Computed values

- Ag2HgSnTe2Se2 (C2): r2SCAN + SOC (remark: The undoped crystal's own electrons and holes change the coefficient by 10 μV/K or more up to 10¹⁹ per cm³ at 300 K, up to 10¹⁹ at 600 K and up to 10²⁰ at 900 K, and the second set's often at heavier doping and lower temperature too. Those values, of which some even have their sign reversed, hang on the gap, and on giving electrons and holes the same relaxation time. r2SCAN usually makes a gap too narrow. HSE06 gives these bands a gap of 0.32 eV) intrinsic electrical conductivity divided by the relaxation time at 300 K 0.26 ×10¹⁸ per Ω m s, intrinsic electrical conductivity divided by the relaxation time at 600 K 1.1 ×10¹⁸ per Ω m s, intrinsic electrical conductivity divided by the relaxation time at 900 K 2.6 ×10¹⁸ per Ω m s
- β-NaFeO2-type ZnGeN2: DFT (r2SCAN) dimensionless Fröhlich coupling strength for electrons 0.470, electron polaron stabilization energy 40 meV, polaron mass for electrons 0.22 m_e, hole Fröhlich coupling constant 1.30, polaron binding energy for holes 112 meV, m_pol (holes) 1.9 m_e
- MnCo3Al2 (P4/mmm): DFT (r2SCAN) percentage change in lattice constant a for a volume change of 1% 0.33, percent c-axis strain at 1% volumetric strain 0.33
- ordered ZnSe0.875S0.125 (F-43m), T/K = 600: DFT (r2SCAN) 100 × F_cubic/F_harmonic at classical thermal displacements 29, four-phonon scattering as a percentage of all scattering of heat-carrying phonons 23
- Co3TeO6 (R3): r2SCAN+U (remark: without LO-TO splitting) highest phonon wavenumber at q = 0 (without LO–TO splitting) 676 cm-1
- Ba7Ag(BO3)6 (P-1): DFT (r2SCAN) (remark: without LO-TO splitting) highest phonon wavenumber at q = 0 (without LO–TO splitting) 1325 cm-1
- BaLaMnNbO6 (P1): r2SCAN+U and HSE06 (remark: signs depend on the cell's orientation) piezoelectric constant d11 0.7 pC/N, piezoelectric constant d12 -1.8 pC/N, piezoelectric constant d13 1.6 pC/N, piezoelectric constant d14 0.2 pC/N, piezoelectric constant d15 -4.6 pC/N, piezoelectric constant d16 -3.6 pC/N
- CdInPSe (R3m), T/K = 300: r2SCAN+rVV10 cutoff frequency for 50% of the phonon heat transport in 100 nm grains 55 cm-1, cutoff frequency for 90% of the phonon heat transport in 100 nm grains 101 cm-1
- Mg3Te2Se (Cc), p-type transport: HSE06 + SOC thermopower at 600 K for a doping level of 1e+18 cm⁻³ 666 μV/K, thermopower at 600 K for a doping level of 1e+19 cm⁻³ 468 μV/K, thermopower at 600 K for a doping level of 1e+20 cm⁻³ 278 μV/K, thermopower at 600 K for a doping level of 1e+21 cm⁻³ 110 μV/K
- GdTiO3 (Pnma), XPS Ti 2p3/2 signal: r2SCAN+U electron binding energy with the valence band edge Ev taken as zero 456.76 eV
- SrCaMgP2 (Cmc21), p-type transport: HSE06 + SOC thermopower at 300 K for a doping level of 1e+18 cm⁻³ 442 μV/K, thermopower at 300 K for a doping level of 1e+19 cm⁻³ 249 μV/K, thermopower at 300 K for a doping level of 1e+20 cm⁻³ 95 μV/K, thermopower at 300 K for a doping level of 1e+21 cm⁻³ 43 μV/K
- La2Mo2O9 (P1): DFT (r2SCAN) static dielectric constant ε0 22